Simulation summary

Formula & Space group & Theory & Energy separation between the two highest valence bands [eV] \\
\hline
KScP$_{2}$S$_{6}$ & Fdd2, orthorhombic & r2SCAN+rVV10 & 0.00 \\
Rb$_{2}$Ni$_{2}$PtSe$_{4}$ & Fmmm, orthorhombic & r2SCAN+rVV10 & 0.22 \\
LiSrLuS$_{3}$ & C2/m, monoclinic & r2SCAN meta-GGA & 0.10 \\
Ba4Bi2O9 & P-1 & r2SCAN meta-GGA & 0.05 \\
URb6S6 & R-3, rhombohedral & r2SCAN+rVV10 & 0.00 \\
Fr(NH$_{3}$)$_{2}$NH$_{2}$ & C222$_{1}$, orthorhombic & r2SCAN+rVV10 & 0.00 \\
C$_{13}$H$_{18}$N$_{8}$ & P$\bar{1}$, triclinic & r2SCAN+rVV10 & 0.01 \\
BaYAgO$_{3}$ & P2$_{1}$/m, monoclinic & r2SCAN meta-GGA & 0.00 \\
C$_{8}$H$_{4}$B$_{2}$S$_{6}$ & P2$_{1}$/c, monoclinic & r2SCAN+rVV10 & 0.07 \\
SrBi$_{2}$Al$_{2}$O$_{7}$ & R32, rhombohedral & r2SCAN meta-GGA & 0.00 \\
CdSnO$_{3}$ & Pnma, orthorhombic & r2SCAN meta-GGA & 0.00 \\
Nb3Ni5Sb5 & C2 & r2SCAN meta-GGA & 0.25 \\
BaNi(PO$_{4}$)$_{2}$ & P$\bar{3}$, trigonal & r2SCAN+U & 0.00 \\
CsNa$_{2}$BSe$_{3}$ & Pmmn, orthorhombic & r2SCAN+rVV10 & 0.00 \\
MgSb2Te4 & C2/m & r2SCAN+rVV10 & 0.49 \\
Li$_{2}$PbPdCl$_{8}$ & P$\bar{1}$, triclinic & r2SCAN+rVV10 & 0.21 \\